First-principles data

crystal	space group	system	theory	result
hexagonal Y₂PdAs₂ (yttrium palladium arsenide)	P6₃mc	(112̄0) surface plane, 8.5 Å film	r2SCAN	calculated minimum direct band gap 0.359 eV
Na3TeH	Pm-3m	neutral H vacancy, 40-atom cell	r2SCAN	total spin moment per cell 1 μ_B; highest spin magnetic moment among all atomic sites 0.017 μ_B
tetragonal Zr₄NbPd₃ intermetallic	P4/mmm	(110) surface plane, 7.2 Å film	r2SCAN	surface energy per unit area 1.72 J/m^2
YNiIn	P31m	Ti substituting for Y, 1 in 9	r2SCAN	substitution energy 1.02 eV